DFT results

Crystal	System	Method	Remark	Result
a-InGaZnO4	O atom (bonded to 1 Ga and 3 Zn; 1.80 Å from the defect) at interstitial H (charge -1; as a hydroxyl; nearest metals Zn at 2.3 Å, Ga at 2.4 Å, Zn at 2.6 Å, Ga at 2.7 Å and Zn at 2.7 Å)	DFT-r2SCAN	such values missed their lab check; a learned potential made the glass; the structure isn't a minimum in HSE06; it may ionize in a larger cell; metals trap two of the electrons, and in HSE06 such forms are almost never as stable as charge +1; includes a lasting rearrangement of the glass	quadrupole coupling C_Q of ¹⁷O -1.47 MHz; field-gradient asymmetry η 0.45
amorphous In-Zn-O with In:Zn = 2:1	O atom (bonded to 4 In at 2.16 to 2.41 Å), quenched sample no. 2, free of defects	LAK on r²SCAN geometries	such values missed their lab check; a learned potential made the glass; the sign means little, as η is near 1	quadrupole coupling C_Q of ¹⁷O 2.04 MHz
a-In2O3	O atom (bonded to 4 In; 2.75 Å from the defect) at an O vacancy (charge +2; the missing O was bonded to 4 In; nearest metals In at 2.5 Å, In at 2.6 Å, In at 2.6 Å, In at 2.8 Å and In at 3.3 Å)	DFT-r2SCAN	such values missed their lab check; a learned potential made the glass	quadrupole coupling C_Q of ¹⁷O 3.53 MHz; field-gradient asymmetry η 0.44
amorphous mixed oxide of indium, gallium and zinc in the atomic proportions 5:1:6	O atom (of a hydroxyl; neighbours In at 2.10 Å (which has 4 O), In at 2.26 Å (6 O); H at 0.979 Å; 0.98 Å from the defect) at interstitial H (charge +1; as a hydroxyl; nearest metals Zn at 2.5 Å, Zn at 2.6 Å, In at 2.6 Å, In at 2.6 Å and In at 2.8 Å)	HSE06 on r²SCAN geometries	such values missed their lab check; a learned potential made the glass; the sign means little, as η is near 1	quadrupole coupling C_Q of ¹⁷O 6.57 MHz; field-gradient asymmetry η 0.84
amorphous In-Zn-O with In:Zn = 1:2	O atom (bonded to 4 Zn; 2.69 Å from the defect) at interstitial H (charge -1; as H on metal; nearest metals Zn at 1.6 Å, In at 1.9 Å, Zn at 2.7 Å, Zn at 2.8 Å and Zn at 2.8 Å)	HSE06 on r²SCAN geometries	such values missed their lab check; a learned potential made the glass; the structure isn't a minimum in HSE06; usually not the lowest form at this charge	quadrupole coupling C_Q of ¹⁷O 2.19 MHz
amorphous mixed oxide of indium, gallium and zinc in the atomic proportions 2:3:1	O atom (bonded to 3 Ga; 3.09 Å from the defect) at an O vacancy (charge +2; the missing O was bonded to 1 In and 2 Ga; nearest metals In at 2.1 Å, Ga at 2.3 Å, Ga at 2.5 Å, Ga at 2.6 Å and Ga at 3.5 Å)	LAK on r²SCAN geometries	such values missed their lab check; a learned potential made the glass	quadrupole coupling C_Q of ¹⁷O 4.82 MHz
amorphous mixed oxide of indium, gallium and zinc in the atomic proportions 3:1:2	O atom (bonded to 2 In, 1 Ga and 1 Zn at 2.02 to 2.24 Å), quenched sample no. 2, free of defects	LAK on r²SCAN geometries	such values missed their lab check; a learned potential made the glass	quadrupole coupling C_Q of ¹⁷O 1.85 MHz
amorphous mixed oxide of indium, gallium and zinc in the atomic proportions 1:1:2	O atom (of a hydroxyl; neighbours Zn at 2.03 Å (which has 4 O), Zn at 2.11 Å (5 O), In at 2.18 Å (6 O); H at 0.983 Å; 0.98 Å from the defect) at interstitial H (charge +1; as a hydroxyl; nearest metals In at 2.5 Å, Zn at 2.5 Å, Zn at 2.5 Å, Ga at 2.9 Å and In at 3.2 Å)	HSE06 on r²SCAN geometries	such values missed their lab check; a learned potential made the glass	quadrupole coupling C_Q of ¹⁷O -5.41 MHz; field-gradient asymmetry η 0.38